| formula | space group | system | functional | remark | formation energy relative to that of off-center Cl on Ti's site [eV] |
|---|---|---|---|---|---|
| TiSi₂ | #70 | Cl on Si's site near Si on Ti's site, a < b < c | RPBE | not checked against measurements | -0.54 |